Computed values

Calculations on B2Rh5SbY2 (P4/mbm, no. 127) with r²SCAN yield an average Bader volume per Y atom of 13.2 Å^3, an average Bader volume per Rh atom of 17.2 Å^3, an average Bader volume per B atom of 8.5 Å^3 and an average Bader volume per Sb atom of 19.3 Å^3.

With r2SCAN+rVV10, we obtain for CsI4KRb2 (P2/m, no. 10) an average Bader volume per Cs atom of 40.6 Å^3, an average Bader volume per Rb atom of 31.0 Å^3, an average Bader volume per K atom of 24.6 Å^3 and an average Bader volume per I atom of 64.6 Å^3.